When SrSc4 (I4/mmm) is calculated with r2SCAN meta-GGA, the second-order elastic constant C11 is 69.8 GPa, the second-order elastic constant C12 is 5.1 GPa, the second-order elastic constant C13 is 33.0 GPa, the second-order elastic constant C33 is 58.9 GPa, the second-order elastic constant C44 is 25.4 GPa and the second-order elastic constant C66 is 26.3 GPa. We ran r2SCAN meta-GGA on Zr4V3Mn5 (Amm2) and found that its second-order elastic constant C11 is 129 GPa, its second-order elastic constant C12 is 26.9 GPa, its second-order elastic constant C13 is 36.9 GPa, its second-order elastic constant C22 is 205 GPa, its second-order elastic constant C23 is 31.3 GPa and its second-order elastic constant C33 is 170 GPa. When Ta3NbS8 (R-3m) is calculated with r2SCAN+rVV10, the second-order elastic constant C11 is 170 GPa, the second-order elastic constant C12 is 40.2 GPa, the second-order elastic constant C13 is 10.0 GPa, the second-order elastic constant C33 is 48.8 GPa, the second-order elastic constant C44 is 7.4 GPa and the second-order elastic constant C14 is 0.4 GPa. When La4NiRh (P21/m) is calculated with r2SCAN meta-GGA, the second-order elastic constant C46 is -5.3 GPa. We ran r2SCAN meta-GGA on NdOsSi3 (I4mm) and found that its second-order elastic constant C11 is 217 GPa, its second-order elastic constant C12 is 71.3 GPa, its second-order elastic constant C13 is 89.4 GPa, its second-order elastic constant C33 is 233 GPa, its second-order elastic constant C44 is 67.9 GPa and its second-order elastic constant C66 is 68.9 GPa. When CoRu (Pmma) is calculated with r2SCAN meta-GGA, the second-order elastic constant C11 is 495 GPa, the second-order elastic constant C12 is 155 GPa, the second-order elastic constant C13 is 126 GPa, the second-order elastic constant C22 is 382 GPa, the second-order elastic constant C23 is 185 GPa and the second-order elastic constant C33 is 437 GPa. We ran r2SCAN+rVV10 on RbGdTe4 (P4/nbm) and found that its second-order elastic constant C11 is 63.8 GPa, its second-order elastic constant C12 is 36.6 GPa, its second-order elastic constant C13 is 13.1 GPa, its second-order elastic constant C33 is 39.4 GPa, its second-order elastic constant C44 is 14.0 GPa and its second-order elastic constant C66 is 42.1 GPa. When Zr2Cu (C2/m) is calculated with r2SCAN meta-GGA, the second-order elastic constant C46 is 9.1 GPa. When Nb2MnRh3 (Cmmm) is calculated with r2SCAN meta-GGA, the second-order elastic constant C11 is 253 GPa, the second-order elastic constant C12 is 157 GPa, the second-order elastic constant C13 is 179 GPa, the second-order elastic constant C22 is 275 GPa, the second-order elastic constant C23 is 178 GPa and the second-order elastic constant C33 is 358 GPa. When Cu5Cr2O10 (P-1) is calculated with r2SCAN+U, the second-order elastic constant C45 is 2.5 GPa, the second-order elastic constant C46 is 4.4 GPa and the second-order elastic constant C56 is 9.3 GPa. When Ba3O2S (P-3m1) is calculated with r2SCAN meta-GGA, the second-order elastic constant C11 is 96.0 GPa, the second-order elastic constant C12 is 45.7 GPa, the second-order elastic constant C13 is 42.6 GPa, the second-order elastic constant C33 is 97.9 GPa, the second-order elastic constant C44 is 36.5 GPa and the second-order elastic constant C14 is 1.4 GPa. When Ag2SiTe3 (P21/c) is calculated with r2SCAN+rVV10, the second-order elastic constant C46 is 1.3 GPa. When Ba3P2S8 (P-3m1) is calculated with r2SCAN+rVV10, the second-order elastic constant C11 is 66.8 GPa, the second-order elastic constant C12 is 29.8 GPa, the second-order elastic constant C13 is 15.9 GPa, the second-order elastic constant C33 is 104 GPa, the second-order elastic constant C44 is 19.0 GPa and the second-order elastic constant C14 is 0.4 GPa. When Mg(ClO3)2·2H2O (P21/c) is calculated with r2SCAN+rVV10, the second-order elastic constant C46 is -3.9 GPa. When Sr3Ga8Ti3O20 (P-1) is calculated with r2SCAN+U, the second-order elastic constant C44 is 45.5 GPa, the second-order elastic constant C55 is 50.2 GPa, the second-order elastic constant C66 is 49.6 GPa, the second-order elastic constant C14 is -8.8 GPa, the second-order elastic constant C15 is -17.0 GPa and the second-order elastic constant C16 is -10.5 GPa. We ran r2SCAN+rVV10 on MnCr2Te6 (C2/m) and found that its second-order elastic constant C46 is 9.4 GPa.